Calculated properties

chalcopyrite As2BeSn, (001) facet, half a layer of As termination above BeSn
functional: r²SCAN
computed energy gap at the surface: 0.52 eV

K2Ni(H2P2O7)2·2H2O in P-1, (100) facet, H (out of HO) termination above O (out of HO) and K
functional: r2SCAN+U
computed energy gap at the surface: 5.10 eV

chalcopyrite BeGeP2, (110) facet, P termination above BeGe
functional: r²SCAN
computed energy gap at the surface: 0.70 eV

Ca6FeN5 in P63/mcm, (11-22) surface, ending in N (out of Ca2N) over N, half a plane of Fe, Ca, 2 Ca, 2 Ca (out of Ca2N) and N
functional: r²SCAN
computed energy gap at the surface: 0.41 eV